Calculated properties

Crystal & Space group & Case & Functional & Surface energy [J m⁻²] \\
\hline
triclinic Li$_{4}$Ni$_{3}$Ti$_{5}$O$_{16}$ & P1, triclinic & (110) surface plane & r²SCAN+U+rVV10 & 1.15 \\
double perovskite Sr$_{2}$CaUO$_{6}$ & - & (11$\bar{1}$) surface plane & r2SCAN & 1.06 \\
V2Cu & Immm & (010) surface & r2SCAN & 2.25 \\
trigonal Ti$_{6}$O & P$\bar{3}$1m, trigonal & (11$\bar{2}$1) surface plane & r2SCAN & 2.25 \\